* Pt3ZrTeSe7 in P3m1, S substituting for Se (site 7 of 7), 1 in 21: PET-MAD-S 1.6 (machine-learned potential) (remark: doubtful: it includes the strain energy of another functional's geometry) substitution energy E_sub 0.0 eV
* In7Te10 in R32, Ni substituting for In (site 1 of 3), 1 in 14: r2SCAN (remark: doubtful: the run may have ended in a false, metastable or unconverged electronic or spin state) substitution energy E_sub 2.0 eV
* IrNi3Si4 in R3, Mn on the Ni site, 1 of 12 replaced: r2SCAN+rVV10 (remark: doubtful: it includes the strain energy of another functional's geometry) substitution energy E_sub -0.3 eV
* Ag2Ga2SSe3 in C2, Al on the Ga site, 1 of 8 replaced: r2SCAN substitution energy E_sub -0.9 eV
* Ba2ScAsO6 in Fm-3m, F on the O site, 1 of 24 replaced: SevenNet-0+D3(BJ) (machine-learned potential) substitution energy E_sub -0.5 eV
* Y4SiAsS2 in P2/m, Sn on the Si site, 1 of 4 replaced: HSE06 substitution energy E_sub 0.7 eV
* MgScNO in P4/mmm, Cd on the Sc site, 1 of 8 replaced: HSE06 substitution energy E_sub 7.3 eV
* 2H-NbSe2, Al on the Nb site, 1 of 8 replaced: r2SCAN+D3(BJ) (remark: doubtful: the cells may differ in a second way, such as a distortion that only some of them made, so their differences needn't come from the stated change) substitution energy E_sub 2.2 eV
* MoB in C2/c, Ru on the Mo site, 1 of 14 replaced: HSE06 substitution energy E_sub 0.8 eV
* In3Ga2As2Sb3 in R3m, Te on the As site (next to 4 In), 1 of 8 replaced: r2SCAN+SOC (remark: doubtful: it includes the strain energy of another functional's geometry) substitution energy E_sub 0.4 eV
* In2Al3PAs4 in R3m, Ga on the In site (site 2 of 2), 1 of 8 replaced: HSE06 (remark: doubtful: it includes the strain energy of another functional's geometry) substitution energy E_sub -0.4 eV
* RbSn2Br5 in Fmmm, K on the Rb site, 1 of 4 replaced: PBEsol substitution energy E_sub 0.1 eV
* Sc12InAl3 in P4/mmm, Tl on the Al site (site 2 of 2), 1 of 6 replaced: r2SCAN substitution energy E_sub 0.1 eV
* CrB-type NiB, As on the Ni site, 1 of 12 replaced: r2SCAN+rVV10 substitution energy E_sub 5.2 eV
* CoPd2Al3 in P4/mmm, Au substituting for Co, 1 in 4: PBEsol substitution energy E_sub 0.7 eV
* Cs2AgAuCl2Br4 in I4/mmm, I substituting for Cl, 1 in 8: r2SCAN+D4 substitution energy E_sub 0.6 eV
* Mg2Pd8Zn in Cmmm, In on the Mg site, 1 of 6 replaced: PET-OMat-S (machine-learned potential) substitution energy E_sub 0.2 eV
* SrIr5Zn7 in C2, Al on the Zn site (next to 4 Ir and 6 Zn), 1 of 14 replaced: PET-OMat-S (machine-learned potential) substitution energy E_sub -0.7 eV
* TaNiGa in P31m, Sn on the Ga site, 1 of 9 replaced: HSE06 substitution energy E_sub 1.1 eV
* Ti2Ni in Fd-3m, Ag on the Ti site (6-fold site), 1 of 16 replaced: r2SCAN+rVV10 substitution energy E_sub 1.3 eV
* BaIr2Sn2 in Cmme, Ge on the Sn site (4-fold site), 1 of 12 replaced: r2SCAN substitution energy E_sub 0.1 eV
* Cs2NaLi3As2 in Pm, Hg on the Na site, 1 of 4 replaced: r2SCAN substitution energy E_sub 0.7 eV
* Nb3S4 in P-3m1, Sb on the Nb site (site 1 of 2), 1 of 12 replaced: BEEF-vdW substitution energy E_sub 4.2 eV
* MgZn4Te5 in I-4m2, Cd substituting for Zn (site 1 of 2), 1 in 12: r2SCAN substitution energy E_sub 0.0 eV
* BaSrPtZn in R3m, Ca substituting for Sr, 1 in 7: AM05 (remark: doubtful: it includes the strain energy of another functional's geometry) substitution energy E_sub 0.1 eV
* HfSe3 in P21/m, Ge substituting for Se (site 1 of 3), 1 in 24: r2SCAN+rVV10 substitution energy E_sub 1.8 eV
* PuO2 in Fm-3m, F substituting for O, 1 in 16: PBEsol (remark: doubtful) substitution energy E_sub -0.4 eV
* Sr3ScTi2O9 in P-3m1, F on the O site (next to 2 Ti), 1 of 18 replaced: SevenNet-l3i5 (machine-learned potential) substitution energy E_sub -3.3 eV
* La2MnIr4As3 in C222, Pb on the As site (4-fold site), 1 of 9 replaced: MS1 (remark: not the ground state; doubtful: it includes the strain energy of another functional's geometry) substitution energy E_sub 1.8 eV
* Ni6CuIn5 in P-6m2, Zn on the In site (site 2 of 4), 1 of 15 replaced: HSE06 substitution energy E_sub 0.2 eV
* cotunnite-type CaF2, Pb on the Ca site, 1 of 8 replaced: HSE06 (remark: doubtful: it includes the strain energy of another functional's geometry) substitution energy E_sub 5.2 eV
* 1T-TiS2, Ca on the Ti site, 1 of 9 replaced: rVV10 substitution energy E_sub 1.6 eV